{"compound": "Mo-Ni compound MoNi₇", "space_group": "P6̄m2", "system": "(0001) biaxial strain, ε = -1%", "method": "r2SCAN", "mean atomic volume [Å^3/atom]": 10.9}